Computed values

With ωB97X-D3(BJ), we obtain for gaseous Ir(acac)2⁺ (triplet, cation of: bis(acetylacetonato)iridium) a center–ligand internuclear distance R(Ir–O) of 1.951 Å, a minimum bond angle θ(O–Ir–O) of 87 degrees and a largest oxygen–iridium–oxygen bond angle of 180 degrees. With PBE0-D3(BJ), we obtain for gaseous Ir(hfac)3 (hfac: hexafluoroacetylacetonato) a d_Ir-O (central atom-ligand bond) of 1.995 Å, an IAO partial charge of the central Ir atom of 1.30 e and a Bader charge of the central Ir atom of 1.69 e.